Calculated properties

At the r²SCAN+rVV10 level, Ba2Zn (I4/mmm) shows a formation energy of -0.14 eV atom⁻¹.
At the r²SCAN+rVV10 level, LuRhZn2 (Fm-3m) shows a formation energy of -0.46 eV atom⁻¹.
At the r²SCAN level, LiPdPtCu (P4/nmm) shows a formation energy of -0.28 eV atom⁻¹.
Experimentally, PbO (α, red, tetragonal, P4/nmm) has a formation enthalpy of -218.99 kJ/mol (298.15 K). According to r²SCAN+rVV10, PbO (C2/c) has a formation energy of -1.25 eV atom⁻¹.
At the r²SCAN level, SrPd9P3Te2 (P6_3/mmc) shows a formation energy of -0.57 eV atom⁻¹.
At the r²SCAN level, Y5PdTe4 (Cmcm) shows a formation energy of -1.40 eV atom⁻¹.
According to r²SCAN, CaCu5-type ThFe5 has a formation energy of 0.02 eV atom⁻¹.
According to r²SCAN, TiNb2MoN4 (P-6m2) has a formation energy of -1.19 eV atom⁻¹.
According to r²SCAN, Ba3Hg4Te (R-3m) has a formation energy of -0.93 eV atom⁻¹.
According to r²SCAN, La2Pd6B (P4/mmm) has a formation energy of -0.71 eV atom⁻¹.
At the r²SCAN+D4 level, BiCO2I3 (P4/mmm) shows a formation energy of -0.74 eV atom⁻¹.
Experimentally, NbOCl2 (C2) has a formation enthalpy of -185.1 kcal/mol (298 K). According to r²SCAN+rVV10, NbOCl2 (C2) has a formation energy of -2.13 eV atom⁻¹.
At the r²SCAN level, BaIrP (P2_13) shows a formation energy of -1.09 eV atom⁻¹.
At the r²SCAN+rVV10 level, TlPN2 (R32) shows a formation energy of -0.25 eV atom⁻¹.
At the r²SCAN level, NaLaNb4O12 (Pmm2) shows a formation energy of -3.02 eV atom⁻¹.
According to r²SCAN+rVV10, LaAu3 (Pmmn) has a formation energy of -0.71 eV atom⁻¹.
At the r²SCAN+rVV10 level, TlAg5CdSe4 (Cm) shows a formation energy of -0.23 eV atom⁻¹.
At the r²SCAN level, Ti2ReC (I4mm) shows a formation energy of -0.56 eV atom⁻¹.
At the r²SCAN level, LaHSe (P-6m2) shows a formation energy of -1.74 eV atom⁻¹.
At the rev-vdW-DF2 level, Hg5O2 (P-1) shows a formation energy of -0.17 eV atom⁻¹.
According to r²SCAN, CaPtSn (Pnma) has a formation energy of -1.00 eV atom⁻¹.
When ZnAl2O4 (Fd-3m) is measured, the formation enthalpy is -2071 kJ/mol (298 K). At the HSE level, gahnite (ZnAl2O4) shows a formation energy of -2.76 eV atom⁻¹.
At the r²SCAN level, LiInHfBr6 (R3) shows a formation energy of -1.44 eV atom⁻¹.
According to r²SCAN, ZnGa2Se4 (Pmm2) has a formation energy of -0.72 eV atom⁻¹.